Calculated properties

* (110) Al₄Ni₅Zr surface (P4/mmm, #123), 4.1 Å thick layer: hybrid DFT (HSE06) calculated energy band gap 0.0 eV
* Pt₆SiGe (I4̄2m, #121): DFT (r2SCAN) mean atomic volume 15 Å3/atom
* Li3VF6 (C2/c): DFT (r2SCAN) maximum local spin moment 1.635 Bohr magnetons
* MnFe3Ni2 (C2/m): DFT (PBEsol) (remark: doubtful) speed of sound (longitudinal, polycrystalline) 6.336 km s⁻¹, polycrystalline shear wave velocity 3.628 km s⁻¹, Debye temperature ΘD from the average sound velocity 545.4 K
* α-As2Te3 (C2/m), Fe substituting for As (6-fold site), 1 in 12: vdW-DF-C09 (remark: doubtful: the moment doesn't fit the electron count, so bands are partly filled on this k-mesh) M_tot per cell 3.464 Bohr magnetons, maximum local spin moment 2.869 Bohr magnetons
* (110) AlCu₄Y₅ surface (P4/mmm, #123), 4.9 Å thick layer: DFT (PBEsol) E_surf 1.2 J/m^2
* (112̄0) LaRbS₂ surface (R3̄m, #166), 4.3 Å thick layer: SCAN+rVV10 calculated minimum direct band gap 3.357 eV
* A15 AuNb₃, substitutional zirconium impurity at the gold site, x_Zr = 6.25%: DFT (r2SCAN) lattice parameter along the a axis 5.225 angstrom, average of the 12 shortest interatomic distances from the doping site 2.954 angstrom, ΔV/V (per-atom volumes) 0.520 %